C4H6N4O3S2 (P-1) was studied in r2SCAN+rVV10 shifted to the HSE06 gap, where its real part of the refractive index at 589 nm with the electric field 48° off the b axis equals 1.58, its real part of the refractive index at 589 nm with the electric field 50° off the a axis equals 1.92 and its refractive index at 36° from [001] at a wavelength of 589 nm equals 1.99.
Ta₄Nb₅Mo (P4/mmm, no. 123) was studied in r2SCAN, where its CIE L* equals 77, its CIELAB a* equals 1, its color parameter b* equals -1 and its colour coordinate C* (CIELAB) equals 2.